DFT results

r2SCAN on r2SCAN+rVV10 geometries gives a C atom (in C6H18N3Si; bonded to 3 H and N; C-N 1.45 Å) of reacted SiH(NMe2)3 (split into C6H18N3Si (on Ir) and H (on Ir)) on clean Ir(111) (coverage 0.98 × 10¹⁴ cm⁻²) (remark: other products may be lower) a Bader atomic charge q(C) in the electronic ground state of 0.39 e. r2SCAN on r2SCAN+rVV10 geometries gives a C atom (in C10H31N5Ta; bonded to 3 H and N; one of 10 alike) of reacted Ta(NMe2)5 (turned into C10H31N5Ta (with H from the slab, on O)) on SiO2 (amorphous, 4.1 surface OH per nm²) (coverage 0.69 × 10¹⁴ cm⁻²) (remark: one small patch, and a learned potential made the glass; the surface is metastable, as it has a lower form; other products may be lower) a Bader atomic charge q(C) in the electronic ground state of 0.39 e, a Bader charge of C with the core hole (hole charge included) of -0.77 e, a Bader electrons gained by the adsorbate upon core-hole creation (overestimates the charge transfer) of 0.07 and a peak-to-peak variation of the initial-state carbon 1s shift among like atoms of 0.38 eV.